First-principles data

Calculations on C at the Σ5 (310)[001] symmetric tilt grain boundary in fcc Ir (1.07 at/nm² of solute) with r²SCAN (remark: this method missed its lab check) yield a minimum segregation energy over all sites, relative to the most stable bulk Ir site (negative if bound) of -1.92 eV.